CaCoRuGe2 in I-4m2, +0.8% uniaxial strain along [001]
functional: DFT (r2SCAN)
average transverse strain: -0.210 %

Ga7AlTeSe7 in P3m1, +1% uniaxial strain along [1-100]
functional: HSE06+D3
average transverse strain: -0.156 %